| Compound | Symmetry | Method | Result |
|---|---|---|---|
| Fe2AlSi | Pm-3m | r2SCAN | mean atomic volume 11 Å3/atom |
| Sb2SiTe4 | R-3m | r2SCAN+rVV10 | heat of formation 0.0 eV/atom |
| Au₂O₃ | Fdd2, #43 | HSE06 | calculated Eg^dir 2.81 eV |
| Y3C | Immm | r2SCAN+D4 | elongation of the crystal's equilibrium form 1.06; equilibrium crystal shape (ECS) flatness 1.09; percentage area of the main crystallographic form in the equilibrium habit 30 %; area-weighted mean surface energy from the Wulff construction 1.02 J/m²; ΔEf (5 nm particle) -0.051 eV/atom; sphericity of the Wulff shape 0.91 |